Calculated properties

When titanium iridium boride (Ti₂Ir₆B) in P4/mmm, No. 123 is calculated with DFT (r2SCAN), the mean Bader basin volume (Ti) is 8.9 Å³, the mean Bader basin volume (Ir) is 17.0 Å³ and the mean Bader basin volume (B) is 4.6 Å³.